formula  case  method  remark  shortest bond from adsorbate Ta to surface O [Å]  shortest hydrogen bond (O-H···Cl, from the surface's H to the acceptor) [Å]  largest change in Ta-Cl bond length on adsorption [Å]
TaCl₅ adsorbed on the (0001) face of β-Si₃N₄ carrying 6.0 × 10¹⁴ cm⁻² OH and 6.0 × 10¹⁴ cm⁻² NH  undissociated, 0.67 molecules/nm²  r2SCAN+rVV10  the surface is metastable, as it has a lower form; a bond of the surface opens  2.00  2.06  0.230